the reaction Ni(EtCp)2* → Ni(EtCp)* + (EtCp)* on Ni/Si-terminated NiSi(111) precovered with 3.9 I per nm², 1.54 nm² cell; optB88-vdW//rev-vdW-DF2 (remark: the same calculation in rev-vdW-DF2 missed its lab check on clean surfaces' barriers; the barrier may be too high, as the path starts above the reactants' lowest state); activation barrier from the adsorbed reactant 1.40 eV
amorphous Ga2O3, O atom (of a hydroxyl; neighbours Ga at 1.86 Å (which has 4 O), Ga at 1.95 Å (5 O); H at 1.009 Å; 1.01 Å from the defect) at interstitial H (charge +1; as a hydroxyl; nearest metals Ga at 2.4 Å, Ga at 2.4 Å, Ga at 2.6 Å, Ga at 2.7 Å and Ga at 3.4 Å); LAK on r2SCAN geometries (remark: such values missed their lab check; a learned potential made the glass); quadrupole coupling C_Q of ¹⁷O 5.40 MHz; field-gradient asymmetry η 0.65
a-InGaZnO (In:Ga:Zn = 4:2:3), O atom (bonded to 1 Ga and 2 Zn; 3.63 Å from the defect) at an O vacancy with one H 2.8 Å away (charge -1; as H on metal; the missing O was bonded to 3 In; the metals nearest to the vacant site are In at 1.9 Å, In at 2.0 Å, In at 2.5 Å, In at 3.1 Å and In at 3.2 Å); r2SCAN meta-GGA (remark: such values missed their lab check; a learned potential made the glass; metals trap two of the electrons, and in HSE06 such forms are almost never as stable as charge +1); quadrupole coupling C_Q of ¹⁷O 4.92 MHz; field-gradient asymmetry η 0.68
gaseous CrF3, name: chromium trifluoride; binary-encounter-Bethe (BEB) theory on G0W0 levels//ωB97X-D3(BJ) (remark: not checked against measurements); peak total electron-impact ionization cross section 6.97 Å²; electron energy at the peak of the ionization cross section 118 eV
amorphous Si3N4 with 4.3 NH2 and 4.3 NH per nm², etch step (*N)3Si(OH) + H2O(g) + H2O(g) → (*N)2Si(OH)2 + *NH + H2O(g) (H2O breaking the Si-N back bond, with a second H2O as the proton's relay), at the Si that starts bonded to O at 1.65, N at 1.73, N at 1.78 and N at 1.79 Å, whose 1.78 Å bond breaks, 1.16 nm² cell; HSE06-D3(BJ)//r2SCAN+rVV10 (remark: its edge-sharing tetrahedra may be unusually reactive; one patch of a glass that a learned potential made; one site of one small amorphous model; the surface is metastable, as it has a lower form); calculated gap of the thin slab with its surface states (after the step, with any gaseous product gone) 4.62 eV; highest occupied level of the slab (after the step, with any gaseous product gone, relative to vacuum) -5.79 eV; lowest unoccupied level of the slab (after the step, with any gaseous product gone, relative to vacuum) -1.17 eV
the gas-phase ligand exchange TiF4 + In(CH3)3 → Ti(CH3)F3 + In(CH3)2F; ωB97X-D3(BJ); activation entropy at 298 K and 1 bar (from separated reactants, singlet path) -181.4 J/(mol K); zero-point contribution to the activation enthalpy (from separated reactants, singlet path) 6.9 kJ/mol
free-standing (001) slab of polar orthorhombic (Pca21) Hf<sub>0.5</sub>Zr<sub>0.5</sub>O<sub>2</sub> with 6 cation layers, c as polar axis, alternating Hf and Zr planes, 1×2 cell, positive face terminated by 2 OH⁻ and negative face by 2 H⁺, 1 Ba for Hf with 1 O vacancy per cell of 53 Å², dopants in the outermost cation layer on the negative side; r2SCAN+rVV10 (remark: not checked against measurements; sensitive to the arrangement of H); change on doping in the vacuum-level step (polarization's positive face minus polarization's negative face) -0.53 eV
wurtzite BeO (space group P63mc), vacancy of Be, net spin 1 μB at charge -1 and 0 μB at charge -2; DD-r2SCAN + one-dimensional multiphonon theory with HSE06 coupling (remark: from an extrapolated curve; other routes probably dominate; such values missed their lab check badly, and real capture can be far faster); direct multiphonon capture cross-section at 300 K (hole capture at charge -2) 2.9e-19 cm²
O vacancy complexed with NH near the o-Hf<sub>0.5</sub>Zr<sub>0.5</sub>O<sub>2</sub>(100)/a-SiO<sub>2</sub> heterointerface, 0.3 Å from interface 1, on the orthorhombic Hf<sub>0.5</sub>Zr<sub>0.5</sub>O<sub>2</sub> side; HSE06 hybrid DFT (remark: one site in one model; the passivant doesn't stay bonded at the defect; its depth differs with its charge); net spin moment (charge state +6) 0.00 μB
Si self-diffusion in bulk diamond-cubic Si, charge state 0; HSE06 hybrid DFT (remark: not checked against measurements; not relaxed in its magnetic state); migration barrier of the Si vacancy 0.38 eV
bare bixbyite In2O3(111), surface In atom (bonded to 5 O, and to Cl of the adsorbate; 1.1 Å below the adsorbate-free surface's top heavy atom; one of 3 alike) beside reacted ZrCl4 (split into Cl3Zr (on In and O) and Cl (on In)), coverage 0.56 per nm²; r2SCAN on r2SCAN+rVV10 geometries (remark: other products may be lower); Bader charge of In (ground state) 1.88 e; Bader charge of In (with the core hole, counting its charge) 2.31 e; range of the initial-state In 3d5/2 shifts over the like atoms (highest less lowest) 0.19 eV
ferroelectric orthorhombic hafnium oxide, defect pair of Si on the Hf site and Zr on the Hf site, charge +1, spin 1/2, about C1 symmetry, nucleus: Hf with 7 O at 2.10 to 2.24 Å, 3.62 Å from the atom with the most spin; HSE06 hybrid DFT (remark: the electron may be partly the host's own); net spin on the atom (in its Voronoi cell) -0.001 electrons; net d spin on the atom (in its PAW sphere) -0.001 electrons
reaction Sc(N(CH3)2)2* → Sc(CH3NCH2)(N(CH3)2)* + H* on Sc/Si-terminated ScSi(010) (axes c < a < b); harmonic transition-state theory on optB88-vdW//rev-vdW-DF2 (remark: the same calculation in rev-vdW-DF2 missed its lab check on barriers; the barrier may be too low, as DFT didn't follow the whole path); log10 of the forward rate constant in s⁻¹ (200 °C) 8.6; log10 of the forward rate constant in s⁻¹ (300 °C) 9.3; log10 of the forward rate constant in s⁻¹ (400 °C) 9.9; log10 of the backward rate constant in s⁻¹ (300 °C, per site at unit coverages) 3.1
monoclinic ZrO2 (space group P21/c), Al on Zr's site next to C on O's site, charge +1, at a 3-fold site of O, C1 symmetry, local vibrational mode: the only one, an asymmetric O-C-Al stretch; HSE06 at r2SCAN's lattice (remark: its lab check passed, but had no case like this); harmonic wavenumber 1016 cm-1
rutile GeO<sub>2</sub> (P42/mnm) containing 2.2×10²¹ cm⁻³ substitutional Sn on Ge sites (6.25% site fraction), periodically doped with neutral impurities, r2SCAN cell parameters from before doping, excluding SOC; LAK on r2SCAN geometries (remark: not checked against measurements); band velocity relative to the undoped band's (corrected for the array's band folding, conduction band, at the level that one electron per dopant would reach) 1; spectral weight kept by the unfolded band (conduction band, at the level that one electron per dopant would reach) 98 %; share of the band on Sn (conduction band, at the level that one electron per dopant would reach) 2.2 %; share of the band on the replaced atom before doping (conduction band, at the level that one electron per dopant would reach) 3.4 %
a-InGaZnO (In:Ga:Zn = 2:3:1), Ga atom (bonded to 4 O; 3.43 Å from the defect) at interstitial H (charge +1; as a hydroxyl; nearest metals Ga at 2.4 Å, Ga at 2.7 Å, Ga at 2.7 Å, Ga at 3.4 Å and In at 3.5 Å); LAK on r2SCAN geometries (remark: such values missed their lab check; a learned potential made the glass); quadrupole coupling C_Q of ⁷¹Ga 24.7 MHz